DFT results

Task: estimate the r²SCAN result for an O atom (bonded to 2 In and 2 Zn; 3.72 Å from the defect) at interstitial H (charge +1; as a hydroxyl; nearest metals Ga at 2.4 Å, Zn at 2.5 Å, In at 2.9 Å, Zn at 2.9 Å and Zn at 3.0 Å) in low-density amorphous structure of InGaZnO$_4$ at 5.24 grams per cubic centimetre (remark: such values missed their lab check; a learned potential made the glass; includes a lasting rearrangement of the glass).
Answer: electric quadrupole coupling constant C_Q of the O-17 nucleus 1.37 MHz and quadrupole asymmetry parameter η 0.64